Compound	Space group	Functional	Remark	E_mix (ref. Mg2PbSnTe4 and Zn2PbSnTe4, both P2/m) [meV/atom]
MgZnPbSnTe4	P2/m	r2SCAN meta-GGA	doubtful: the cell and its end members may not have kept one structure	7.394